| Compound | Case | Method | Nearest nonbonded approach of adsorbate O to surface Cl [Å] |
|---|---|---|---|
| W(CO)$_6$ adsorbed on Cl-terminated Si(111), with one Cl on each top Si atom | 0.87 intact molecules per nm² | r²SCAN+rVV10 | 3.31 |